Simulation summary

Within r2SCAN+rVV10, a Cl atom (in ClMoO; bonded to Mo) of reacted MoOCl4 (split into ClMoO (on Ru) and 3 × Cl (on Ru)) on pristine Ru(0001) (coverage 0.99 per nm²) (remark: other products may be lower) is found to have a bond length Cl-Mo of 2.28 Å and a height above the adsorbate-free surface's top heavy atom of 3.5 Å. A Cl atom (in Cl3Mo; bonded to Mo, and to 2 W of the surface) of the adsorbed product of the step MoCl4* → MoCl3* + Cl* (earlier: MoCl5 dissociates at its bond to Cl) on pristine W(110) (coverage 0.88 per nm²) was studied in r2SCAN+rVV10 (remark: the product may have lower forms), where its bond length Cl-Mo equals 2.71 Å, its shortest bond length Cl-W (to the surface) equals 2.61 Å, its longest bond length Cl-W (to the surface) equals 2.68 Å and its height above the adsorbate-free surface's top heavy atom equals 2.3 Å.